Calculated properties

Formula, Symmetry, Case, Functional, Remark, Result
Ca3Mg2Ag, "P4/mmm, tetragonal", "neutral Ca vacancy (13-fold site), 24-atom cell", HSE06 hybrid DFT, -, density of states within about 0.4 eV of the Fermi level 0.618 states/eV per atom
BaCaMn2O5, P4/mmm, -, PBEsol+DMFT, not the ground state, largest lasting moment of a d shell in the paramagnet 3.837 μB; largest instantaneous moment of a d shell 3.931 μB
La3Se2S, "P-3m1, trigonal", "I on the S site, 1 in 4", WC, doubtful: it includes the strain energy of another functional's geometry, substitution energy 2.42 eV
NaBaHgBi, "F-43m, cubic", -, PET-MAD-S 1.6+D3(BJ) (machine-learned potential), -, energy of formation -0.74 eV per atom